{"formula": "missing arsenic atom with 2 added fluorine atoms near the interface of Al2O3 with the cation-terminated In0.5Ga0.5As(001) substrate", "case": "2.0 Å into the In0.5Ga0.5As from interface 1, its upper cation-terminated (001) face against Al2O3", "xc": "hybrid DFT (HSE06)", "remark": "one site in one model; includes a wider rearrangement of the stack; not checked against measurements", "binding energy (positive if bound) relative to 2 separate atoms of interstitial F 6.6 Å into the In0.5Ga0.5As (Fermi level at the VBM of In0.5Ga0.5As) [eV]": 3.78, "binding energy (positive if bound) relative to 2 separate atoms of interstitial F 6.6 Å into the In0.5Ga0.5As (Fermi level at mid-gap of In0.5Ga0.5As) [eV]": 3.58, "binding energy (positive if bound) relative to 2 separate atoms of interstitial F 6.6 Å into the In0.5Ga0.5As (Fermi level at the CBM of In0.5Ga0.5As) [eV]": 3.06}